Within DFT (r2SCAN), H at a vacancy trap on the Ti sublattice of Ti5Si3 [P6_3/mcm, no. 193] (most stable of the nonequivalent Ti vacancy sites, H neighboring 5 Ti) is found to have a QTAIM atomic charge q(H) of -0.67 e and a QTAIM atomic basin volume of H of 8.0 Å³.